Calculated properties

Crystal & Space group & Theory & Result \\
\hline
Pd$_2$BaSb$_2$ & I4/mmm, No. 139 & HSE06 hybrid DFT & calculated energy band gap 0.00 eV \\
MgHg2SSe2 & Cmc21 & PET-MAD-S 1.6 (machine-learned potential) & lowest zone-centre optic mode frequency (negative when imaginary) 20.54 cm^-1 \\
CuMn$_2$F$_6$ & P4$_2$/mnm, No. 136 & PBE+U & formation energy per atom -2.58 eV atom⁻¹ \\
W$_5$SiN$_6$ & P3m1, No. 156 & rev-vdW-DF2 & average DOS within approximately ±0.4 eV of the Fermi level 0.501 states/eV per atom \\
Al$_4$Ru$_5$Ta & P4/mmm, No. 123 & PET-OMAD-S (machine-learned potential) & formation energy per atom -0.64 eV atom⁻¹ \\
Al$_2$SnNi$_4$Y & R-3m, No. 166 & MACE-MPA-0 (machine-learned potential) & lowest zone-centre optic mode frequency (negative when imaginary) 74.44 cm^-1 \\
PbCa$_2$Cl$_6$ & P-31c, No. 163 & r²SCAN+D3(BJ) & calculated energy band gap 4.72 eV \\
AlIr$_6$Zn$_5$ & Immm, No. 71 & mBEEF & average DOS within approximately ±0.4 eV of the Fermi level 0.716 states/eV per atom \\